Compound & System & Functional & Remark & Transition level (1+/1-) below E_c [eV] \\
\hline
single F-for-O substitution in an amorphous InGaZnO4 model obtained by cooling at 270 K ps⁻¹ & at an O site originally bonded to Zn at 1.89 Å, Zn at 1.95 Å, Zn at 2.10 Å, In at 2.17 Å & HSE06 (relaxed in HSE06) & a learned potential made the glass; not checked against measurements; one site in one model; includes a lasting rearrangement of the glass & -0.08 \\